Simulation summary

C on La's site in hexagonal La2O3 in P-3m1 (charge +1, at a 4-fold site of O, 4-fold site of O and a 4-fold site of O, C1 symmetry) was studied in PBEsol at r²SCAN's lattice (remark: the structure may be metastable in r2SCAN), where its mean distance from C to 3 O neighbours (for the defect's C) equals 1.306 Å.